{"compound": "Fe3Ir4", "space_group": "I4/mmm", "system": "(107) surface", "method": "r2SCAN", "work function [eV]": 5.11}
{"compound": "BaSr2Sb2O8", "space_group": "R-3m", "method": "r2SCAN", "magnetic moment [μB/atom]": 0.00}
{"compound": "ZrCrMn", "space_group": "Pm, #6", "system": "(101) slab", "method": "r2SCAN", "surface energy [J/m2]": 2.00}
{"compound": "HgIn2Te2", "space_group": "P21/m", "method": "r2SCAN", "volume [Å³/atom]": 31.0}